DFT results

[r²SCAN] amorphous Al60Hf29Y6Sr5 oxide (remark: a learned potential made the glass): ε(0) = 11.8
[r²SCAN+rVV10] a-Ga₃₇.₂In₂.₈O₆₀ (remark: a learned potential made the glass): material density = 5.415 g cm⁻³, modulus of elasticity in tension = 122 GPa, avg. CN of cations = 4.72, average bond distance = 1.914 Å, energy of formation ΔEf = -1.99 eV/atom
[r²SCAN+rVV10] amorphous Nb54Ta37Hf9 oxide (remark: a learned potential made the glass): material density = 5.761 g cm⁻³, modulus of elasticity in tension = 79.5 GPa, avg. CN of cations = 5.69, average bond distance = 1.977 Å, energy of formation ΔEf = -2.97 eV/atom
[r²SCAN with HSE06's shift] a-Zr₂₅.₉Si₇.₄Al₃.₇O₄₄.₇N₁₈.₃ (remark: a learned potential made the glass): theoretical Tauc gap = 3.71 eV, optical constant n at 633 nm = 2.239
[r²SCAN] amorphous Ge20Sb15Te37Se28 (remark: a learned potential made the glass): ε(0) = 22.1
[r²SCAN with HSE06's shift] amorphous Ge25Sb20S55 (remark: a learned potential made the glass; this method failed a lab check: Tauc gap, between like materials): theoretical Tauc gap = 1.44 eV
[HSE06] a-GeS (atomic ratio Ge:S = 22:78) (remark: a learned potential made the glass): theoretical bandgap without tail states = 3.34 eV
[r²SCAN+rVV10] a-SiC:H (39 at.% Si, 31 at.% C and 30 at.% H, density 1.987 g/cm³) (remark: a learned potential made the glass): modulus of elasticity in tension = 106 GPa, average bond distance = 1.916 Å, energy of formation ΔEf = 0.0780 eV/atom, P = -2.7 GPa
[r²SCAN] amorphous Al51B49 oxynitride with 32% N (remark: a learned potential made the glass): ε(0) = 7.02
[r²SCAN] amorphous Hf44Y35Ti21 oxide (remark: a learned potential made the glass): ε(0) = 20.1
[r²SCAN+rVV10] a-Hf₂₃.₆Pb₉.₁Si₃.₆O₆₃.₆ (remark: a learned potential made the glass): material density = 8.456 g cm⁻³, modulus of elasticity in tension = 98.2 GPa, avg. CN of cations = 5.77, average bond distance = 2.154 Å, energy of formation ΔEf = -3.19 eV/atom
[r²SCAN with HSE06's shift] amorphous Zn44Si29In27 oxide (remark: a learned potential made the glass): optical constant n at 633 nm = 1.862
[r²SCAN] a-Sn₂₅.₈Zr₃.₈In₃.₁Zn₁.₇O₆₅.₆ (remark: a learned potential made the glass): ε(0) = 14.7
[r²SCAN] a-Zn₂₇.₃Si₁₀.₇W₃.₃O₅₈.₇ (remark: a learned potential made the glass): ε(0) = 9.80
[r²SCAN] a-Al₂₁.₈Hf₁₆.₄O₅₄.₄N₇.₄ (remark: a learned potential made the glass): ε(0) = 13.6
[r²SCAN] a-Hf₂₈Ti₅.₃O₆₆.₇ (remark: a learned potential made the glass): ε(0) = 20.9
[r²SCAN] amorphous Zr75Ba25 oxide (remark: a learned potential made the glass): ε(0) = 20.8
[r²SCAN] a-AsSe (atomic ratio As:Se = 49:51) (remark: a learned potential made the glass): ε(0) = 12.0
[r²SCAN] a-Zr₂₃.₉Si₁₁.₈O₅₀.₂N₁₄.₁ (remark: a learned potential made the glass): ε(0) = 17.2
[r²SCAN with HSE06's shift] a-InGeTeS (atomic ratio In:Ge:Te:S = 16:18:35:31) (remark: a learned potential made the glass): optical constant n at 1550 nm = 3.375
[r²SCAN with HSE06's shift] a-In₁₇.₃Sn₈.₆W₆.₂Ga₂.₄O₆₅.₅ (remark: a learned potential made the glass): theoretical Tauc gap = 3.10 eV, optical constant n at 633 nm = 2.063
[r²SCAN with HSE06's shift] a-Al₂₇.₃Hf₁₀.₆O₆₂.₁ (remark: a learned potential made the glass): theoretical Tauc gap = 5.77 eV, optical constant n at 633 nm = 1.823
[HSE06] a-AsSbSe (atomic ratio As:Sb:Se = 39:6:55) (remark: a learned potential made the glass): theoretical bandgap without tail states = 2.09 eV
[r²SCAN with HSE06's shift] a-In₂₇.₉Sn₆.₂Al₄.₇O₆₁.₂ (remark: a learned potential made the glass): optical constant n at 633 nm = 2.086